{"formula": "CrHf3Se8", "sg": "#166", "case": "at T = 300 K", "xc": "r2SCAN+rVV10", "remark": "metallic, and in good metals electrons carry most of the heat; the lattice part leaves out scattering by electrons, so may be too high", "lattice thermal conductivity [W/(m K)]": 5.4, "isotopically pure lattice thermal conductivity [W/(m K)]": 5.5, "lattice thermal conductivity in 100 nm grains [W/(m K)]": 3.0, "lattice thermal diffusivity [mm²/s]": 3.4, "isochoric heat capacity [MJ/(m³ K)]": 1.61, "heat capacity weighted anharmonic linewidth percent of frequency": 1.3}
{"formula": "Mg3Hf2ZrN6", "sg": "C2/m", "case": "at 600 K", "xc": "DFT (r2SCAN)", "lattice thermal conductivity [W/(m K)]": 5.7, "isotopically pure lattice thermal conductivity [W/(m K)]": 5.8, "lattice thermal conductivity in 100 nm grains [W/(m K)]": 4.0, "lattice thermal diffusivity [mm²/s]": 1.7, "isochoric heat capacity [MJ/(m³ K)]": 3.40, "heat capacity weighted anharmonic linewidth percent of frequency": 4.7}
{"formula": "Al2BaGeS6", "sg": "#1", "case": "at T = 600 K", "xc": "DFT (r2SCAN)", "lattice thermal conductivity (a) [W/(m K)]": 0.59, "lattice thermal conductivity (b) [W/(m K)]": 0.59, "lattice thermal conductivity (c) [W/(m K)]": 0.62}
{"formula": "NaNbO3", "sg": "#33", "case": "at T = 300 K", "xc": "DFT (r2SCAN)", "lattice thermal conductivity (a) [W/(m K)]": 3.1, "lattice thermal conductivity (b) [W/(m K)]": 3.2, "lattice thermal conductivity (c) [W/(m K)]": 1.9}
{"formula": "Bi2MnO6Ti", "sg": "#146", "case": "at T = 300 K", "xc": "r2SCAN+U", "lattice thermal conductivity (a) [W/(m K)]": 2.4, "lattice thermal conductivity (b) [W/(m K)]": 2.4, "lattice thermal conductivity (c) [W/(m K)]": 2.0}
{"formula": "rhombohedral FHoO", "case": "at T = 300 K", "xc": "DFT (r2SCAN)", "lattice thermal conductivity (a) [W/(m K)]": 7.5, "lattice thermal conductivity (b) [W/(m K)]": 7.5, "lattice thermal conductivity (c) [W/(m K)]": 5.1}
{"formula": "AlGa7Sb8", "sg": "#216", "case": "at T = 300 K", "xc": "r2SCAN+rVV10", "lattice thermal conductivity [W/(m K)]": 35, "isotopically pure lattice thermal conductivity [W/(m K)]": 36, "lattice thermal conductivity in 100 nm grains [W/(m K)]": 8.5, "lattice thermal diffusivity [mm²/s]": 26, "isochoric heat capacity [MJ/(m³ K)]": 1.37, "heat capacity weighted anharmonic linewidth percent of frequency": 0.47}
{"formula": "Sr3ZnCoO6", "sg": "C2/c", "case": "at 600 K", "xc": "r2SCAN+U", "lattice thermal conductivity [W/(m K)]": 2.1, "isotopically pure lattice thermal conductivity [W/(m K)]": 2.1, "lattice thermal conductivity in 100 nm grains [W/(m K)]": 1.9, "lattice thermal diffusivity [mm²/s]": 0.70, "isochoric heat capacity [MJ/(m³ K)]": 3.05, "heat capacity weighted anharmonic linewidth percent of frequency": 6.9}
{"formula": "CuK6O8Si2", "sg": "#2", "case": "at T = 300 K", "xc": "DFT (r2SCAN)", "lattice thermal conductivity [W/(m K)]": 1.3, "isotopically pure lattice thermal conductivity [W/(m K)]": 1.3, "lattice thermal conductivity in 100 nm grains [W/(m K)]": 1.2, "lattice thermal diffusivity [mm²/s]": 0.69, "isochoric heat capacity [MJ/(m³ K)]": 1.93, "heat capacity weighted anharmonic linewidth percent of frequency": 3.8}
{"formula": "GeTe4Y4", "sg": "#12", "case": "at T = 300 K", "xc": "r2SCAN+rVV10", "lattice thermal conductivity (a) [W/(m K)]": 3.5, "lattice thermal conductivity (b) [W/(m K)]": 6.3, "lattice thermal conductivity (c) [W/(m K)]": 3.8}
{"formula": "Tb3Si2S8I", "sg": "C2/c", "case": "at 300 K", "xc": "DFT (r2SCAN)", "lattice thermal conductivity [W/(m K)]": 0.77, "isotopically pure lattice thermal conductivity [W/(m K)]": 0.77, "lattice thermal conductivity in 100 nm grains [W/(m K)]": 0.66, "lattice thermal diffusivity [mm²/s]": 0.48, "isochoric heat capacity [MJ/(m³ K)]": 1.61, "heat capacity weighted anharmonic linewidth percent of frequency": 3.4}
{"formula": "LiNdO12P4", "sg": "#15", "case": "at T = 300 K", "xc": "DFT (r2SCAN)", "lattice thermal conductivity [W/(m K)]": 3.3, "isotopically pure lattice thermal conductivity [W/(m K)]": 3.3, "lattice thermal conductivity in 100 nm grains [W/(m K)]": 2.3, "lattice thermal diffusivity [mm²/s]": 1.6, "isochoric heat capacity [MJ/(m³ K)]": 2.04, "heat capacity weighted anharmonic linewidth percent of frequency": 1.7}
{"formula": "Ca2MnN3", "sg": "#15", "case": "at T = 300 K", "xc": "DFT (r2SCAN)", "lattice thermal conductivity [W/(m K)]": 2.3, "isotopically pure lattice thermal conductivity [W/(m K)]": 2.3, "lattice thermal conductivity in 100 nm grains [W/(m K)]": 2.0, "lattice thermal diffusivity [mm²/s]": 0.95, "isochoric heat capacity [MJ/(m³ K)]": 2.40, "heat capacity weighted anharmonic linewidth percent of frequency": 3.1}
{"formula": "RhSbP", "sg": "P21/c", "case": "at 600 K", "xc": "DFT (r2SCAN)", "lattice thermal conductivity (a) [W/(m K)]": 12, "lattice thermal conductivity (b) [W/(m K)]": 12, "lattice thermal conductivity (c) [W/(m K)]": 12}
{"formula": "hexagonal InMnO3", "sg": "#185", "case": "at T = 300 K", "xc": "r2SCAN+U", "lattice thermal conductivity [W/(m K)]": 5.8, "isotopically pure lattice thermal conductivity [W/(m K)]": 5.9, "lattice thermal conductivity in 100 nm grains [W/(m K)]": 4.0, "lattice thermal diffusivity [mm²/s]": 2.1, "isochoric heat capacity [MJ/(m³ K)]": 2.79, "heat capacity weighted anharmonic linewidth percent of frequency": 2.8}
{"formula": "Cu2InAlS4", "sg": "I-42m", "case": "at 300 K", "xc": "DFT (r2SCAN)", "lattice thermal conductivity (a) [W/(m K)]": 7.1, "lattice thermal conductivity (b) [W/(m K)]": 7.1, "lattice thermal conductivity (c) [W/(m K)]": 6.0}